Simulation summary

FeGaTeO6 (No. 163) by r2SCAN+U shifted to the HSE06 gap -> direct absorption onset at α = 1 μm⁻¹ 3.57 eV, theoretical excess of the optical onset over the energy gap 0.09 eV, direct absorption onset at α = 10 μm⁻¹ 3.74 eV, direct-transition absorption coefficient α(589 nm) 0.00 per μm, η_max of an ideal 0.5 μm thick solar cell (direct transitions only) 1.0 %
(H3O)I·2H2O (No. 9) by r2SCAN+rVV10 shifted to the HSE06 gap -> direct absorption onset at α = 1 μm⁻¹ 4.88 eV, theoretical excess of the optical onset over the energy gap 0.10 eV, direct absorption onset at α = 10 μm⁻¹ 5.87 eV, direct-transition absorption coefficient α(589 nm) 0.00 per μm, η_max of an ideal 0.5 μm thick solar cell (direct transitions only) 0.0 %
Bi2O3 (No. 43) by r2SCAN shifted to the HSE06 gap + SOC -> direct absorption onset at α = 1 μm⁻¹ 2.85 eV, theoretical excess of the optical onset over the energy gap 0.29 eV, direct absorption onset at α = 10 μm⁻¹ 3.12 eV, direct-transition absorption coefficient α(589 nm) 0.00 per μm, η_max of an ideal 0.5 μm thick solar cell (direct transitions only) 5.8 %
SrMg2H6 (No. 123) by r2SCAN shifted to the HSE06 gap -> direct absorption onset at α = 1 μm⁻¹ 3.91 eV, theoretical excess of the optical onset over the energy gap 0.15 eV, direct absorption onset at α = 10 μm⁻¹ 5.83 eV, direct-transition absorption coefficient α(589 nm) 0.00 per μm, η_max of an ideal 0.5 μm thick solar cell (direct transitions only) 0.2 %
AgCoPO4 (No. 82) by r2SCAN+U shifted to the HSE06 gap -> direct absorption onset at α = 1 μm⁻¹ 4.56 eV, theoretical excess of the optical onset over the energy gap 1.08 eV, direct absorption onset at α = 10 μm⁻¹ 5.20 eV, direct-transition absorption coefficient α(589 nm) 0.00 per μm, η_max of an ideal 0.5 μm thick solar cell (direct transitions only) 0.0 %
C10H9Cl2NO3 (No. 2) by r2SCAN+rVV10 shifted to the HSE06 gap -> direct absorption onset at α = 1 μm⁻¹ 4.84 eV, theoretical excess of the optical onset over the energy gap 0.02 eV, direct absorption onset at α = 10 μm⁻¹ 4.84 eV, direct-transition absorption coefficient α(589 nm) 0.00 per μm, η_max of an ideal 0.5 μm thick solar cell (direct transitions only) 0.0 %
LaZrSbO6 (P-31c) by r2SCAN shifted to the HSE06 gap -> direct absorption onset at α = 1 μm⁻¹ 5.73 eV, theoretical excess of the optical onset over the energy gap 0.34 eV, direct absorption onset at α = 10 μm⁻¹ 6.02 eV, direct-transition absorption coefficient α(589 nm) 0.00 per μm, η_max of an ideal 0.5 μm thick solar cell (direct transitions only) 0.0 %
BiCdO2Cl (P21/m) by r2SCAN+rVV10 shifted to the HSE06 gap -> direct absorption onset at α = 1 μm⁻¹ 4.35 eV, theoretical excess of the optical onset over the energy gap 0.18 eV, direct absorption onset at α = 10 μm⁻¹ 4.82 eV, direct-transition absorption coefficient α(589 nm) 0.00 per μm, η_max of an ideal 0.5 μm thick solar cell (direct transitions only) 0.0 %
Pb2Cu(OH)2Cl3 (No. 142) by r2SCAN+rVV10 shifted to the HSE06 gap -> direct absorption onset at α = 1 μm⁻¹ 3.45 eV, theoretical excess of the optical onset over the energy gap 0.19 eV, direct absorption onset at α = 10 μm⁻¹ 4.41 eV, direct-transition absorption coefficient α(589 nm) 0.00 per μm, η_max of an ideal 0.5 μm thick solar cell (direct transitions only) 1.5 %
BaO3 (No. 41) by r2SCAN shifted to the HSE06 gap -> direct absorption onset at α = 1 μm⁻¹ 4.98 eV, theoretical excess of the optical onset over the energy gap 0.49 eV, direct absorption onset at α = 10 μm⁻¹ 5.40 eV, direct-transition absorption coefficient α(589 nm) 0.00 per μm, η_max of an ideal 0.5 μm thick solar cell (direct transitions only) 0.0 %
AgAl(SeO4)2 (No. 147) by r2SCAN shifted to the HSE06 gap -> direct absorption onset at α = 1 μm⁻¹ 5.37 eV, theoretical excess of the optical onset over the energy gap 0.89 eV, direct absorption onset at α = 10 μm⁻¹ 6.27 eV, direct-transition absorption coefficient α(589 nm) 0.00 per μm, η_max of an ideal 0.5 μm thick solar cell (direct transitions only) 0.0 %
FeP2TeO8 (No. 2) by r2SCAN+U shifted to the HSE06 gap -> direct absorption onset at α = 1 μm⁻¹ 3.37 eV, theoretical excess of the optical onset over the energy gap 0.27 eV, direct absorption onset at α = 10 μm⁻¹ 4.96 eV, direct-transition absorption coefficient α(589 nm) 0.00 per μm, η_max of an ideal 0.5 μm thick solar cell (direct transitions only) 1.3 %